{"formula": "oxygen vacancy in amorphous In–Ga–Sn–O (In:Ga:Sn = 4:1:1)", "case": "Fermi level at the conduction band minimum (CBM), statistics over 22 possible electron trap sites", "xc": "DD-PBE0", "remark": "a learned potential made the glass; not checked against measurements", "share of sites most stable in charge state +2 [%]": 77, "share of sites most stable in charge state 0 [%]": 23}
{"formula": "an O vacancy in amorphous Ga-Sn oxide (Ga:Sn = 1:1)", "case": "12 sampled sites that can trap electrons, Fermi level at the conduction band minimum", "xc": "r2SCAN", "remark": "a learned potential made the glass; not checked against measurements", "share of sites most stable in charge state +2 [%]": 75, "share of sites most stable in charge state 0 [%]": 25}